DFT results

Task: estimate the r2SCAN+U result for CrRbF3 (P4/mbm).
Answer: calculated least direct gap 2.15 eV